Calculated properties

Ni₄Cd₃Al (space group I4/mmm) / vdW-DF-cx / enthalpy of formation: -0.1 eV atom⁻¹
Sc₃In₃TiSe₈ (space group R-3m) / MACE-MPA-0 (machine-learned potential) / bulk elastic modulus: 31 GPa
LuScC3N6 (space group Cm) / HSE06 / optical reflectivity at a wavelength of 589 nm: 14.80 % / refractive index n (λ = 589 nm): 2.251 / optical extinction coefficient at a wavelength of 589 nm: 0.000 / refractive index n (λ = 193 nm): 2.287 / optical extinction coefficient at a wavelength of 193 nm: 1.280
Zr₈Cr (space group I4/mmm) / BEEF-vdW / calculated band gap E_g: 0.0 eV